Calculated properties

Calculations on the bond-breaking step SiH4* → SiH3* + H* on fluorine-precovered ruthenium (0001), 11.8 F nm⁻² (1.02 nm² surface supercell) with harmonic transition-state theory on rev-vdW-DF2 (remark: this method missed its lab check on clean surfaces' barriers; an adsorbed state may be short-lived; the barrier may be too high, as the path starts above the reactants' lowest state; the layer rearranges into a higher form than its reference, and a lower one may exist; a lower path, on which other bonds change too, may exist; the barrier may be too low, as DFT didn't follow the whole path) yield a log10(k_rev/s⁻¹) at 300 °C, per site at unit coverages of 4.7.

Calculations on the elementary step CH3OH* → CH3* + OH* over Mo(110) in the presence of 4.5 preadsorbed N(CH3)2 species per nm² (1.12 nm² surface supercell) with harmonic transition-state theory on RPBE//rev-vdW-DF2 (remark: the layer rearranges into a higher form than its reference, and a lower one may exist; only an estimate, as no saddle converged) yield a log10(k_rev/s⁻¹) at 300 °C, per site at unit coverages of -3.6 and a common logarithm of the reaction probability per surface collision from the gas phase at 300 °C, layer blocking not included of -16.1.

With harmonic transition-state theory on optB88-vdW//rev-vdW-DF2, we obtain for Ir(cyclo[CCH2CH2CHCHCH2CH2CH])(MeCp)* → Ir(MeCp)* + cyclo[CCH2CH2CHCHCH2CH2CH]* on Ir(100) (remark: the same calculation in rev-vdW-DF2 missed its lab check on barriers; a much lower path may exist; no saddle, and the path may rise further) a log10(k_rev/s⁻¹) at 300 °C, per site at unit coverages of 0.1.

Calculations on the elementary step Rh(1,5-cyclooctadiene)(cyclopentadienyl)* → Rh(cyclo[CCH2CH2CHCHCH2CH2CH])(cyclopentadienyl)* + H* over Rh(100) (cod: 1,5-cyclooctadiene) with harmonic transition-state theory on r2SCAN+rVV10//rev-vdW-DF2 (remark: the same calculation in rev-vdW-DF2 missed its lab check on barriers; an adsorbate's ring lies on the surface, and has nearly left its metal; only an estimate, as no saddle converged) yield a log10(k_rev/s⁻¹) at 300 °C, per site at unit coverages of -13.6.

With harmonic transition-state theory on RPBE//rev-vdW-DF2, we obtain for the reaction PtO(Cp)* → PtO* + (Cp)* on Pt(111) a log10(k_rev/s⁻¹) at 300 °C, per site at unit coverages of 1.3.